Ca4PtO6 (R-3c) / GW (G₀W₀@r2SCAN) / calculated band gap 4.7 eV
Sr5Si2As6 (Pbam) / HSE06 hybrid DFT / calculated band gap 0.6 eV
In2SeS (R3m) / r2SCAN+rVV10 / calculated band gap 0.4 eV
CsKTi2Br8 (P-1) / HSE06 hybrid DFT / calculated band gap 2.4 eV
Hf4MnRu5 (P4/mmm) / r2SCAN meta-GGA / calculated band gap 0.0 eV
spinel MgIn2Se4 / HSE06 hybrid DFT / calculated band gap 1.8 eV
Gd2GeO4(CO3) (P-1) / HSE06 hybrid DFT / calculated band gap 6.1 eV
Ba6RhAg2As (P21/c) / r2SCAN meta-GGA / calculated band gap 0.0 eV
K2Mn(PO4)2 (P-3) / HSE06 hybrid DFT / calculated band gap 3.6 eV
YZnIn2 (P4/mmm) / r2SCAN meta-GGA / calculated band gap 0.0 eV
Ca7In2Ga (C2/c) / r2SCAN meta-GGA / calculated band gap 0.0 eV
CaNi2Al5 (Immm) / r2SCAN meta-GGA / calculated band gap 0.0 eV
BiCuS (P1) / HSE06 hybrid DFT / calculated band gap 0.1 eV
Cu2GeSe3 (Cmc21) / HSE06 hybrid DFT / calculated band gap 0.8 eV; vs expt.: Cu2GeSe3 (monoclinic): band gap 0.78 eV
Sr2ZnSbO6 (R-3) / HSE06 hybrid DFT / calculated band gap 0.0 eV
Rb2TaBr5Cl (I4mm) / HSE06 hybrid DFT / calculated band gap 1.4 eV
Ca3Ni8Au (R3m) / r2SCAN meta-GGA / calculated band gap 0.0 eV
BaSrGa4 (P6/mmm) / r2SCAN meta-GGA / calculated band gap 0.0 eV
Rh2TiSn (I4/mmm) / r2SCAN meta-GGA / calculated band gap 0.0 eV
Mn3VO8 (Cmc21) / HSE06 hybrid DFT / calculated band gap 2.2 eV
TlAgRuF6 (C2) / HSE06 hybrid DFT / calculated band gap 2.5 eV
NaP (P212121) / HSE06 hybrid DFT / calculated band gap 1.6 eV
Fe3(BO3)2 (Pnnm) / HSE06 hybrid DFT / calculated band gap 3.2 eV
Rb2SiTe3O12 (R-3m) / HSE06 hybrid DFT / calculated band gap 2.8 eV